{"formula": "tetragonal Ru₂Al₃", "sg": "I4/mmm", "case": "ruthenium-on-aluminum-site plus aluminum monovacancy pair", "xc": "PBEsol", "remark": "the same calculation in r2SCAN missed its lab check on diffusion in compounds; its lowest form is Ru vacancy plus 2 × Ru on Al's site; a lower path may exist; uses lower magnetic states in which it wasn't relaxed", "Em along c [eV]": 2.76, "activation energy for diffusion along c (formation + migration), stoichiometric crystal at 300 °C [eV]": 6.08, "saddle-point energy relative to the unreconstructed defect, along c [eV]": 2.36}
{"formula": "tetragonal dititanium nitride (Ti₂N)", "sg": "P4₂/mnm", "case": "interstitial Cu (Cuᵢ) diffusion", "xc": "RPBE on r2SCAN geometries", "remark": "not checked against measurements", "Em along [001] [eV]": 0.31, "migration barrier in all three dimensions [eV]": 2.54, "formation energy of the highest transition state for Cu migration, referenced to bulk Cu [eV]": 3.63}
{"formula": "cubic yttria", "case": "interstitial Ga (Gaᵢ) diffusion, path: the lowest for long-range travel, charge +1", "xc": "r²SCAN", "remark": "not checked against measurements", "migration energy barrier [eV]": 0.53}
{"formula": "orthorhombic hafnium disilicide (HfSi₂)", "sg": "Cmcm", "case": "Si monovacancy (VSi)", "xc": "r²SCAN", "remark": "this method missed its lab check on diffusion in compounds", "migration energy along a [eV]": 1.55, "Qa (E_f + Em), stoichiometric crystal at 300 °C [eV]": 2.18, "migration energy along a, referenced to the lowest-energy metastable state on the migration path [eV]": 0.83, "b-axis migration barrier [eV]": 1.77, "b-axis diffusion activation energy, E_f + Em, stoichiometric crystal at 300 °C [eV]": 2.40, "Em along c [eV]": 0.36}